Computed values

Within r²SCAN, Ga on top of 3C-SiC (110) is found to have an interface energy of 1.91 J/m².
Within r²SCAN, Ni2In on top of 6H-SiC (0001) is found to have an interface energy of 0.93 J/m².
YPd3 on top of In2AsP (001) was studied in r²SCAN, where its interface energy equals 0.16 J/m².
Co2Si on top of Si (111), with Y segregation was studied in r²SCAN, where its interface energy equals 0.10 J/m².